Computed values

r2SCAN+rVV10 gives monoclinic RbPuSnSe$_{3}$ (P2$_{1}$/m) a μ$_{0M}$ of 0.29 T. r2SCAN+U predicts that monoclinic MnCr$_{3}$(PO$_{4}$)$_{4}$ (Pm) has a μ$_{0M}$ of 0.045 T. r2SCAN meta-GGA gives monoclinic V$_{7}$Mo$_{2}$ (C2/m) a μ$_{0M}$ of 0.063 T and a spin polarization ratio at the Fermi level of -2 %. r2SCAN meta-GGA gives PbBi2NpO8 (Cmmm) a μ$_{0M}$ of 0.036 T and a spin polarization ratio at the Fermi level of -22 %. r2SCAN meta-GGA predicts that monoclinic Na$_{3}$CaPu$_{2}$S$_{6}$ (C2/m) has a μ$_{0M}$ of 0.37 T and a spin polarization ratio at the Fermi level of 100 %. r2SCAN meta-GGA gives monoclinic La$_{4}$IrO$_{7}$ (C2/m) a μ$_{0M}$ of 0.021 T and a spin polarization ratio at the Fermi level of 26 %. r2SCAN meta-GGA predicts that monoclinic CoNiPd$_{3}$ (P2$_{1}$/m) has a μ$_{0M}$ of 0.68 T and a spin polarization ratio at the Fermi level of -71 %. r2SCAN+U+rVV10 gives monoclinic Ba$_{2}$CuCl$_{6}$ (P2$_{1}$/c) a μ$_{0M}$ of 0.048 T. r2SCAN meta-GGA predicts that hexagonal Gd$_{3}$AgSiS$_{7}$ (P6$_{3}$) has a μ$_{0M}$ of 0.32 T. r2SCAN meta-GGA predicts that rhombohedral LiCa$_{2}$Rh$_{3}$ (R$\bar{3}$m) has a μ$_{0M}$ of 0.12 T and a spin polarization ratio at the Fermi level of -50 %. r2SCAN+rVV10 predicts that hexagonal La$_{3}$SnN (P6$_{3}$/mmc) has a μ$_{0M}$ of 0.11 T and a spin polarization ratio at the Fermi level of -27 %. r2SCAN+rVV10 gives monoclinic Tl$_{2}$NpPu$_{2}$S$_{6}$ (C2/m) a μ$_{0M}$ of 0.48 T. r2SCAN meta-GGA predicts that monoclinic Rb$_{2}$Co$_{2}$NpS$_{4}$ (C2/m) has a μ$_{0M}$ of 0.054 T and a spin polarization ratio at the Fermi level of -100 %. r2SCAN meta-GGA predicts that tetragonal CrNi$_{9}$Sb$_{2}$ (P4/mmm) has a μ$_{0M}$ of 0.28 T and a spin polarization ratio at the Fermi level of 44 %. r2SCAN meta-GGA gives orthorhombic Gd$_{2}$GeO$_{5}$ (Pnma) a μ$_{0M}$ of 0.38 T. r2SCAN meta-GGA gives orthorhombic Ti$_{6}$Fe$_{5}$Pt (Cmmm) a μ$_{0M}$ of 0.18 T and a spin polarization ratio at the Fermi level of -5 %. r2SCAN+rVV10 predicts that rhombohedral C$_{12}$H$_{36}$Cl$_{3}$CrO$_{6}$S$_{6}$ (R$\bar{3}$) has a μ$_{0M}$ of 0.053 T. r2SCAN+rVV10 gives monoclinic K$_{3}$TlPu$_{2}$Se$_{6}$ (C2/m) a μ$_{0M}$ of 0.26 T. r2SCAN meta-GGA predicts that Ni2RuRh3 (Fddd) has a μ$_{0M}$ of 0.37 T and a spin polarization ratio at the Fermi level of 8 %. r2SCAN meta-GGA gives MnFePd6 (P4/mmm) a μ$_{0M}$ of 0.93 T and a spin polarization ratio at the Fermi level of -45 %. r2SCAN+U+rVV10 predicts that MnH₂Br₆ (#15) has a μ$_{0M}$ of 0.15 T. r2SCAN meta-GGA gives monoclinic VNi$_{5}$ (C2/m) a μ$_{0M}$ of 0.10 T and a spin polarization ratio at the Fermi level of -23 %. r2SCAN meta-GGA gives trigonal TiMnPt$_{2}$Ga$_{2}$ (P$\bar{3}$m1) a μ$_{0M}$ of 0.35 T and a spin polarization ratio at the Fermi level of -16 %. r2SCAN meta-GGA predicts that tetragonal Ce$_{4}$AsS$_{3}$ (I4/mmm) has a μ$_{0M}$ of 0.007 T and a spin polarization ratio at the Fermi level of 1 %. r2SCAN meta-GGA predicts that fergusonite YbNbO$_{4}$ has a μ$_{0M}$ of 0.16 T. r2SCAN meta-GGA gives Y2Ni15Zn2 (R-3m) a μ$_{0M}$ of 0.28 T and a spin polarization ratio at the Fermi level of -54 %. r2SCAN meta-GGA gives rhombohedral Tl$_{3}$MnO$_{6}$ (R$\bar{3}$) a μ$_{0M}$ of 0.065 T and a spin polarization ratio at the Fermi level of 72 %. r2SCAN meta-GGA predicts that tetragonal Ba$_{3}$LaZn$_{4}$ (P4/mmm) has a μ$_{0M}$ of 0.012 T and a spin polarization ratio at the Fermi level of -2 %. r2SCAN+rVV10 gives orthorhombic RaUS$_{3}$ (Pnma) a μ$_{0M}$ of 0.16 T. r2SCAN meta-GGA gives tetragonal YMnPt$_{6}$ (P4/mmm) a μ$_{0M}$ of 0.43 T and a spin polarization ratio at the Fermi level of 7 %. r2SCAN meta-GGA gives monoclinic LiPbRu$_{2}$O$_{8}$ (C2/m) a μ$_{0M}$ of 0.19 T and a spin polarization ratio at the Fermi level of 100 %. r2SCAN+U predicts that orthorhombic Sr$_{3}$Mn$_{2}$AmO$_{8}$ (Amm2) has a μ$_{0M}$ of 0.83 T and a spin polarization ratio at the Fermi level of 100 %.